Langmuir–Hinshelwood step acac(a) + N2H4(a) → Hacac(a) + NH2NH(a) over Mo(110), Hacac: acetylacetone (enol), acac: acetylacetonate / harmonic transition-state theory on optB88-vdW//rev-vdW-DF2 (remark: the same calculation in rev-vdW-DF2 missed its lab check on barriers) / log10(k_rev/s⁻¹) at 300 °C, per site at unit coverages: 7.4
Pca2₁ HfO2 with Gd on 6.25% and Ta on 6.25% of the cation sites, stress-free, one quasi-random Hf28Gd2Ta2O64 cell, single domain, axis 1 the long one and 3 along the polarization as counted from fluorite / DFT-PBEsol (remark: not checked against measurements) / stress-form piezoelectric constant (e33): -1.40 C/m² / stress-form piezoelectric constant (e31): -1.62 C/m² / stress-form piezoelectric constant (e32): -1.43 C/m² / stress-form piezoelectric constant (e15): -0.23 C/m² / stress-form piezoelectric constant (e24): 0.72 C/m²